Relaxed structures from a DFT study of WOF3 adsorbed on Si-terminated tetragonal WSi2(112) precovered with 12.9 O per nm²

They can include metastable forms and reference structures, such as a clean host or a free molecule. Learned potentials proposed many of the starting structures, and made any amorphous part.

A slab (F3O17Si60W25), relaxed in rev-vdW-DF2 with the first 48 atoms held:
105
Lattice="12.8777 0 0 -3.2607 9.6582 0 0 0 25" pbc="T T F"
Si 3.079 3.092 6
Si 9.518 3.092 6
Si -0.154 6.311 6
Si 6.285 6.311 6
Si 3.051 9.531 6
Si 9.49 9.531 6
Si 5.51 2.3 6.67
Si 11.949 2.3 6.67
Si 2.276 5.519 6.67
Si 8.715 5.519 6.67
Si -0.957 8.739 6.67
Si 5.482 8.739 6.67
W 1.479 1.485 7.322
W 7.918 1.485 7.322
W 4.685 4.705 7.322
W 11.124 4.705 7.322
W 1.451 7.924 7.322
W 7.89 7.924 7.322
Si 3.887 0.671 7.973
Si 10.326 0.671 7.973
Si 0.654 3.89 7.973
Si 7.093 3.89 7.973
Si 3.86 7.109 7.973
Si 10.299 7.109 7.973
Si 3.085 3.098 8.643
Si 9.524 3.098 8.643
Si -0.148 6.317 8.643
Si 6.29 6.317 8.643
Si 3.057 9.537 8.643
Si 9.496 9.537 8.643
W 5.493 2.283 9.294
W 11.932 2.283 9.294
W 2.26 5.503 9.294
W 8.699 5.503 9.294
W -0.973 8.722 9.294
W 5.465 8.722 9.294
Si 1.462 1.468 9.946
Si 7.901 1.468 9.946
Si 4.668 4.688 9.946
Si 11.107 4.688 9.946
Si 1.435 7.907 9.946
Si 7.874 7.907 9.946
Si 3.893 0.676 10.616
Si 10.332 0.676 10.616
Si 0.66 3.896 10.616
Si 7.099 3.896 10.616
Si 3.866 7.115 10.616
Si 10.304 7.115 10.616
W 9.511 3.089 11.188
W -0.159 6.324 11.179
W 6.288 6.344 11.228
W 3.067 9.518 11.167
W 3.104 3.112 11.27
W 9.492 9.518 11.311
Si 8.804 5.467 11.929
Si 5.556 2.272 12.013
Si 11.808 2.322 11.971
Si 2.167 5.502 11.994
Si -0.963 8.746 12.103
Si 5.341 8.686 12.245
Si 4.887 4.627 12.428
Si 8.039 1.55 12.542
Si 1.586 7.933 12.524
Si 11.261 4.77 12.615
Si 7.781 8.06 12.614
Si 1.696 1.482 12.689
W 0.649 3.841 13.105
W 4.083 0.616 13.175
W 7.177 3.899 13.15
W 3.797 6.926 13.22
W 10.271 0.705 13.305
W 10.461 7.084 13.295
O 8.352 7.261 14.028
Si -0.339 1.747 14.201
O 6.086 0.593 14.386
O -0.353 7 14.525
O 9.416 3.919 14.635
O 6.808 5.072 14.693
O 3.497 5.736 14.701
Si 6.617 2.143 14.937
Si 3.13 8.675 14.95
Si 9.417 2.305 15.014
Si 2.245 4.625 14.97
Si -0.1 5.366 15.045
Si 0.298 8.557 14.993
Si 3.897 2.194 15.09
Si 10.06 5.393 15.185
Si 7.559 6.373 15.243
Si -2.433 8.862 15.182
Si 6.058 8.984 15.379
O 2.913 3.309 15.728
O 6.495 7.436 15.79
O 1.732 8.351 15.824
O 7.99 2.064 15.857
O 5.309 2.484 15.897
O 4.472 8.931 15.875
O -1.434 5.093 16.012
O 1.226 5.381 16.047
O -0.985 9.022 15.977
O 8.826 5.932 16.172
W 11.963 0.846 16.361
F 10.52 2.405 16.391
F 9.378 8.575 16.625
F 6.785 9.636 16.854
O 0.181 1.66 17.364

A slab (F3O17Si60W25), relaxed in rev-vdW-DF2 with the first 48 atoms held:
105
Lattice="12.8777 0 0 -3.2607 9.6582 0 0 0 25" pbc="T T F"
Si 3.079 3.092 6
Si 9.518 3.092 6
Si -0.154 6.311 6
Si 6.285 6.311 6
Si 3.051 9.531 6
Si 9.49 9.531 6
Si 5.51 2.3 6.67
Si 11.949 2.3 6.67
Si 2.276 5.519 6.67
Si 8.715 5.519 6.67
Si -0.957 8.739 6.67
Si 5.482 8.739 6.67
W 1.479 1.485 7.322
W 7.918 1.485 7.322
W 4.685 4.705 7.322
W 11.124 4.705 7.322
W 1.451 7.924 7.322
W 7.89 7.924 7.322
Si 3.887 0.671 7.973
Si 10.326 0.671 7.973
Si 0.654 3.89 7.973
Si 7.093 3.89 7.973
Si 3.86 7.109 7.973
Si 10.299 7.109 7.973
Si 3.085 3.098 8.643
Si 9.524 3.098 8.643
Si -0.148 6.317 8.643
Si 6.29 6.317 8.643
Si 3.057 9.537 8.643
Si 9.496 9.537 8.643
W 5.493 2.283 9.294
W 11.932 2.283 9.294
W 2.26 5.503 9.294
W 8.699 5.503 9.294
W -0.973 8.722 9.294
W 5.465 8.722 9.294
Si 1.462 1.468 9.946
Si 7.901 1.468 9.946
Si 4.668 4.688 9.946
Si 11.107 4.688 9.946
Si 1.435 7.907 9.946
Si 7.874 7.907 9.946
Si 3.893 0.676 10.616
Si 10.332 0.676 10.616
Si 0.66 3.896 10.616
Si 7.099 3.896 10.616
Si 3.866 7.115 10.616
Si 10.304 7.115 10.616
W 9.525 3.103 11.198
W -0.166 6.325 11.205
W 3.047 9.525 11.178
W 9.497 9.505 11.212
W 3.049 3.081 11.286
W 6.307 6.313 11.305
Si 5.511 2.276 12.035
Si 8.77 5.502 11.964
Si -0.925 8.699 11.963
Si 11.825 2.213 12.073
Si 2.186 5.5 12.094
Si 5.362 8.752 12.051
Si 8.021 1.546 12.537
Si 1.349 1.593 12.455
Si 4.731 4.646 12.524
Si 11.21 4.778 12.534
Si 1.584 7.973 12.559
Si 7.924 7.99 12.593
W 7.166 3.882 13.149
W 3.985 0.655 13.239
W 0.551 3.931 13.207
W 3.868 7.051 13.176
W 10.257 0.617 13.267
W 10.361 7.209 13.35
Si 6.308 6.54 13.877
O 1.812 1.027 14.01
O 5.938 0.607 14.464
O 9.103 3.839 14.599
O -0.491 7.048 14.636
O 6.674 5.154 14.652
O -0.055 2.896 14.812
Si 6.543 2.16 14.946
O 3.288 6.082 14.917
Si 5.784 8.723 14.946
Si -2.072 9.42 14.919
Si 11.721 1.688 15.017
Si 3.893 2.459 14.979
Si 9.784 5.334 14.958
Si 3.054 8.655 14.954
Si 9.321 2.192 15.105
Si 2.129 4.968 15.088
Si -0.296 5.424 15.129
W 8.673 8.092 15.134
Si 0.327 8.52 15.066
O 2.793 3.509 15.527
O 12.688 0.423 15.639
O 7.877 1.97 15.896
O 5.252 2.679 15.867
O 11.134 5.094 15.871
O 1.723 8.278 15.891
O 4.408 8.88 15.873
F 8.601 5.962 15.96
O -0.896 9.147 16.023
O 10.61 2.186 16.164
O 0.967 5.396 16.205
F 6.754 8.278 16.3
F 9.34 7.99 16.903

A slab (F3O17Si60W25), relaxed in rev-vdW-DF2 with the first 48 atoms held:
105
Lattice="12.8777 0 0 -3.2607 9.6582 0 0 0 25" pbc="T T F"
Si 3.079 3.092 6
Si 9.518 3.092 6
Si -0.154 6.311 6
Si 6.285 6.311 6
Si 3.051 9.531 6
Si 9.49 9.531 6
Si 5.51 2.3 6.67
Si 11.949 2.3 6.67
Si 2.276 5.519 6.67
Si 8.715 5.519 6.67
Si -0.957 8.739 6.67
Si 5.482 8.739 6.67
W 1.479 1.485 7.322
W 7.918 1.485 7.322
W 4.685 4.705 7.322
W 11.124 4.705 7.322
W 1.451 7.924 7.322
W 7.89 7.924 7.322
Si 3.887 0.671 7.973
Si 10.326 0.671 7.973
Si 0.654 3.89 7.973
Si 7.093 3.89 7.973
Si 3.86 7.109 7.973
Si 10.299 7.109 7.973
Si 3.085 3.098 8.643
Si 9.524 3.098 8.643
Si -0.148 6.317 8.643
Si 6.29 6.317 8.643
Si 3.057 9.537 8.643
Si 9.496 9.537 8.643
W 5.493 2.283 9.294
W 11.932 2.283 9.294
W 2.26 5.503 9.294
W 8.699 5.503 9.294
W -0.973 8.722 9.294
W 5.465 8.722 9.294
Si 1.462 1.468 9.946
Si 7.901 1.468 9.946
Si 4.668 4.688 9.946
Si 11.107 4.688 9.946
Si 1.435 7.907 9.946
Si 7.874 7.907 9.946
Si 3.893 0.676 10.616
Si 10.332 0.676 10.616
Si 0.66 3.896 10.616
Si 7.099 3.896 10.616
Si 3.866 7.115 10.616
Si 10.304 7.115 10.616
W 3.101 3.101 11.238
W 9.512 3.092 11.191
W -0.159 6.326 11.174
W 3.061 9.536 11.163
W 6.281 6.304 11.27
W 9.493 9.508 11.304
Si 8.826 5.466 11.915
Si 5.535 2.316 12
Si 11.822 2.314 11.974
Si 2.183 5.518 11.961
Si 5.359 8.736 12.149
Si -0.948 8.756 12.091
Si 1.593 7.938 12.538
Si 8.046 1.57 12.553
Si -1.604 4.766 12.629
Si 7.795 8.046 12.638
Si 1.712 1.487 12.68
Si 4.724 4.64 12.692
W 0.668 3.841 13.088
W 3.847 7.013 13.104
W 4.107 0.62 13.169
W 7.161 3.931 13.161
W 10.289 0.699 13.303
W -2.368 7.088 13.294
O 8.427 7.25 14.038
Si -0.324 1.78 14.225
O 3.919 5.216 14.276
O 6.148 0.566 14.363
O -0.249 7.046 14.495
O 9.637 3.927 14.703
O 6.976 5.027 14.741
Si 2.394 4.475 14.802
Si 6.645 2.111 14.917
Si 9.495 2.318 15.026
Si 0.096 5.428 14.991
Si 0.357 8.599 15.007
Si 3.171 8.627 14.951
Si 3.946 2.108 15.135
Si 10.24 5.414 15.228
Si -2.38 8.876 15.169
Si 7.69 6.367 15.278
Si 6.116 8.952 15.379
O 2.934 3.215 15.743
O 8.034 2.115 15.816
O 1.561 5.507 15.817
O 6.571 7.396 15.786
O 5.362 2.426 15.923
O 1.77 8.415 15.864
O 4.53 8.904 15.867
O -1.21 5.171 16.022
O -0.943 9.035 15.981
O 8.971 5.941 16.197
W 12.017 0.84 16.38
F 10.558 2.36 16.45
F 9.433 8.569 16.613
F 6.844 9.595 16.854
O 0.246 1.638 17.383

A slab (F3O17Si60W25), relaxed in rev-vdW-DF2 with the first 48 atoms held:
105
Lattice="12.8777 0 0 -3.2607 9.6582 0 0 0 25" pbc="T T F"
Si 3.079 3.092 6
Si 9.518 3.092 6
Si -0.154 6.311 6
Si 6.285 6.311 6
Si 3.051 9.531 6
Si 9.49 9.531 6
Si 5.51 2.3 6.67
Si 11.949 2.3 6.67
Si 2.276 5.519 6.67
Si 8.715 5.519 6.67
Si -0.957 8.739 6.67
Si 5.482 8.739 6.67
W 1.479 1.485 7.322
W 7.918 1.485 7.322
W 4.685 4.705 7.322
W 11.124 4.705 7.322
W 1.451 7.924 7.322
W 7.89 7.924 7.322
Si 3.887 0.671 7.973
Si 10.326 0.671 7.973
Si 0.654 3.89 7.973
Si 7.093 3.89 7.973
Si 3.86 7.109 7.973
Si 10.299 7.109 7.973
Si 3.085 3.098 8.643
Si 9.524 3.098 8.643
Si -0.148 6.317 8.643
Si 6.29 6.317 8.643
Si 3.057 9.537 8.643
Si 9.496 9.537 8.643
W 5.493 2.283 9.294
W 11.932 2.283 9.294
W 2.26 5.503 9.294
W 8.699 5.503 9.294
W -0.973 8.722 9.294
W 5.465 8.722 9.294
Si 1.462 1.468 9.946
Si 7.901 1.468 9.946
Si 4.668 4.688 9.946
Si 11.107 4.688 9.946
Si 1.435 7.907 9.946
Si 7.874 7.907 9.946
Si 3.893 0.676 10.616
Si 10.332 0.676 10.616
Si 0.66 3.896 10.616
Si 7.099 3.896 10.616
Si 3.866 7.115 10.616
Si 10.304 7.115 10.616
W 9.525 3.097 11.194
W -0.17 6.327 11.196
W 3.059 9.516 11.184
W 9.491 9.525 11.222
W 3.06 3.087 11.259
W 6.305 6.301 11.376
Si -0.951 8.741 11.948
Si 5.565 2.239 11.96
Si 2.179 5.515 12.042
Si 8.813 5.494 11.959
Si 5.369 8.737 12.048
Si 11.832 2.252 12.101
Si 1.449 1.535 12.486
Si 8.009 1.537 12.543
Si 11.252 4.755 12.544
Si 1.551 7.976 12.543
Si 4.693 4.702 12.61
Si 7.949 8.053 12.603
W 3.951 0.689 13.143
W 7.192 3.866 13.111
W 0.63 3.893 13.198
W 3.79 7.079 13.214
W 10.22 0.625 13.29
W 10.399 7.213 13.363
Si 6.692 6.47 13.939
O 1.863 1.075 14.101
Si 3.98 3.003 14.231
O 5.826 0.7 14.521
O 9.254 3.853 14.587
O -0.486 7.065 14.55
O 6.838 5.048 14.697
Si 2.421 5.486 14.714
O 5.435 7.267 14.706
O -0.064 2.851 14.816
O 2.59 3.796 14.78
Si 6.43 2.253 14.919
Si -2.066 9.451 14.921
Si 11.692 1.69 15.042
Si 9.945 5.319 15.006
Si -0.158 5.45 15.031
Si 0.315 8.523 15.032
Si 3.025 8.765 14.986
Si 9.276 2.234 15.137
Si 5.782 8.895 15.147
W 8.738 7.988 15.181
O 5.038 2.941 15.54
O 12.646 0.367 15.609
O 7.775 2.153 15.884
O -1.55 5.103 15.884
O 1.239 5.681 15.905
O 1.685 8.385 15.915
O 4.342 9.122 15.925
O -0.891 9.124 16.009
F 8.769 5.887 16.061
O 10.565 2.155 16.202
F 6.808 8.528 16.425
F 9.414 7.963 16.947

A slab (O16Si60W24), relaxed in rev-vdW-DF2 with the first 48 atoms held:
100
Lattice="12.8777 0 0 -3.2607 9.6582 0 0 0 25" pbc="T T F"
Si 3.079 3.092 6
Si 9.518 3.092 6
Si -0.154 6.311 6
Si 6.285 6.311 6
Si 3.051 9.531 6
Si 9.49 9.531 6
Si 5.51 2.3 6.67
Si 11.949 2.3 6.67
Si 2.276 5.519 6.67
Si 8.715 5.519 6.67
Si -0.957 8.739 6.67
Si 5.482 8.739 6.67
W 1.479 1.485 7.322
W 7.918 1.485 7.322
W 4.685 4.705 7.322
W 11.124 4.705 7.322
W 1.451 7.924 7.322
W 7.89 7.924 7.322
Si 3.887 0.671 7.973
Si 10.326 0.671 7.973
Si 0.654 3.89 7.973
Si 7.093 3.89 7.973
Si 3.86 7.109 7.973
Si 10.299 7.109 7.973
Si 3.085 3.098 8.643
Si 9.524 3.098 8.643
Si -0.148 6.317 8.643
Si 6.29 6.317 8.643
Si 3.057 9.537 8.643
Si 9.496 9.537 8.643
W 5.493 2.283 9.294
W 11.932 2.283 9.294
W 2.26 5.503 9.294
W 8.699 5.503 9.294
W -0.973 8.722 9.294
W 5.465 8.722 9.294
Si 1.462 1.468 9.946
Si 7.901 1.468 9.946
Si 4.668 4.688 9.946
Si 11.107 4.688 9.946
Si 1.435 7.907 9.946
Si 7.874 7.907 9.946
Si 3.893 0.676 10.616
Si 10.332 0.676 10.616
Si 0.66 3.896 10.616
Si 7.099 3.896 10.616
Si 3.866 7.115 10.616
Si 10.304 7.115 10.616
W 9.515 3.112 11.209
W -0.138 6.306 11.188
W 3.045 9.522 11.18
W 9.485 9.518 11.216
W 3.06 3.095 11.262
W 6.27 6.292 11.277
Si -0.894 8.694 11.943
Si 5.5 2.291 12.013
Si 11.838 2.275 12.033
Si 8.825 5.535 11.961
Si 5.39 8.758 12.002
Si 2.187 5.499 12.096
Si 1.42 1.554 12.452
Si 7.953 1.571 12.53
Si 4.744 4.701 12.587
Si -1.608 4.778 12.551
Si 1.569 7.986 12.578
W 7.177 3.905 13.123
Si 8.261 8.246 13.12
W 3.979 0.683 13.239
W 10.205 0.721 13.226
W 0.594 3.877 13.228
W 3.854 7.084 13.23
W -2.373 7.151 13.244
Si 6.729 6.484 13.721
O 1.814 0.929 13.972
O 5.954 0.674 14.47
O -0.376 7.154 14.547
O 7.209 5.228 14.643
O 0.008 2.784 14.747
Si 2.592 5.427 14.705
O 5.604 7.233 14.724
Si 5.561 8.937 14.713
Si 3.997 2.603 14.827
O 9.493 3.88 14.89
Si -2.372 9.376 14.892
Si 11.918 1.423 15.02
Si 6.638 2.215 14.966
Si 10.227 5.334 14.955
Si 0.014 5.57 15.045
Si 2.993 8.726 15.031
O 2.985 3.843 15.117
Si 0.232 8.682 15.12
Si 9.524 2.214 15.201
O 5.305 2.777 15.818
O 7.994 2.074 15.899
O 1.432 5.739 15.883
O 4.386 9.068 15.895
O -1.331 5.194 15.954
O 1.635 8.483 15.979
O -1.114 9.13 15.993
O 10.817 1.902 16.23
